According to LDA (VWN), alpha-AlLiO2 (under 3 GPa) has an electron effective mass of 0.53 m_e.
At the DFT-PBE level, LiKHI in P4mm ((100) biaxial strain, ε = +1.5%) (remark: doubtful) shows an electron effective mass of 0.60 m_e.
According to PBE+D3(BJ), SnZrHfS6 in P3m1 ((0001) biaxial strain, ε = -2%) has an electron effective mass of 0.48 m_e.
At the DFT-PBE level, ordered Ge0.1Si0.9 in R3m shows an electron effective mass of 0.28 m_e.
According to LAK, SnTiPbBaO6 in Aem2 (remark: doubtful) has an electron effective mass of 2.15 m_e.
When SiO2 (amorphous) is measured, the electron mass is 0.5 m_e (film, tunnelling effective mass, thermally grown thin oxide, Fowler-Nordheim tunnelling). At the LAK level, alpha-quartz SiO2 in P3221 ((0001) biaxial strain, ε = +1%) shows an electron effective mass of 0.49 m_e.
According to DFT-PBE, Ta2LuScO8 in Imm2 has an electron effective mass of 1.00 m_e.
According to DFT-PBE, ordered LaGa0.5Al0.5O3 in R-3 (remark: doubtful) has an electron effective mass of 1.74 m_e.
At the DFT-PBE level, BeMgSe2 in P63mc shows an electron effective mass of 0.21 m_e.
According to DFT (LDA), anatase HfO2 ((001) biaxial strain, ε = +0.5%) has an electron effective mass of 0.58 m_e.
At the DFT-PBE level, ordered Mg0.25Zn0.75S in Pmm2 ((001) biaxial strain, ε = +3%) shows an electron effective mass of 0.19 m_e.
At the rev-vdW-DF2 level, K4P3Br3 in Cm shows an electron effective mass of 1.08 m_e.
At the DFT (LDA) level, Al3Ga4N7 in R3m shows an electron effective mass of 0.23 m_e.
At the WC level, NaCl-type BaS ((001) biaxial strain, ε = +0.5%) (remark: doubtful) shows an electron effective mass of 0.40 m_e.
At the rSCAN level, cotunnite (PbCl2) in Pnma ((010) biaxial strain, ε = +3.6%) (remark: doubtful: the k-points may have missed a band edge, or a crossing of bands) shows an electron effective mass of 0.90 m_e.
According to optB88-vdW, ordered W0.5Mo0.5S2 in P-6m2 ((0001) biaxial strain, ε = +3%) has an electron effective mass of 0.62 m_e.
At the TPSS level, AgCs2SbCl6 double perovskite in Fm-3m shows an electron effective mass of 0.36 m_e.
According to GFN1-xTB (tight binding), W2Mo2SeS7 in Cm has an electron effective mass of 0.85 m_e.
According to rVV10, GaB3N2As2 in Pmm2 (remark: doubtful: the gap is so narrow that the bands may be inverted) has an electron effective mass of 0.51 m_e.
At the revPBE+D3(BJ) level, ordered Cs0.5Rb0.5GeCl3 in Pm (+1.6% uniaxial deformation along [100]) shows an electron effective mass of 1.48 m_e.
At the DFT-r2SCAN level, ordered CsSnCl1.5Br1.5 in Pmm2 shows an electron effective mass of 0.25 m_e.
At the DFT-PBE level, Cd2ZnSeTe2 in Imm2 (+2.25% shear strain between [010] and [001]) shows an electron effective mass of 0.06 m_e.
Experiment gives unstrained TiBaO3 (P4mm) an electron mass of 6.5 m_e. At the AM05 level, cubic TiBaO3 (-3.6% uniaxial deformation along [110]) shows an electron effective mass of 0.54 m_e.
In experiments on SiC (P63mc), the electron mass is 0.69 m_e (6H). According to DFT-PBE, moissanite-6H (SiC) has an electron effective mass of 0.50 m_e.
According to DFT-PBEsol, ordered Ga0.5Al0.5BN2 in P1 (P1-type order, 58% pairs of dissimilar atoms) has an electron effective mass of 0.56 m_e.
According to rev-vdW-DF2, ordered Sn0.75Ge0.25O in C2/m (+1.5% uniaxial deformation along [001]) has an electron effective mass of 0.31 m_e.
According to DFT (LDA), a freestanding sheet of ordered In0.5Ga0.5S has an electron effective mass of 0.21 m_e.
According to DFT-PBEsol, ZnPbS2 in Cm ((010) biaxial strain, ε = +0.75%) has an electron effective mass of 0.20 m_e.
According to PBE+D3(BJ), a sheet of Bi2Sb4Se6Te3 (+1.2% biaxial strain in its plane) has an electron effective mass of 0.10 m_e.
According to PBE+D3, Sb4O3S3 in C2 (remark: doubtful) has an electron effective mass of 0.52 m_e.
According to mBJ, SnSi2O6 in C222 has an electron effective mass of 0.82 m_e.
According to GLLB-SC, ZrSiC2 in P3m1 (remark: doubtful) has an electron effective mass of 0.84 m_e.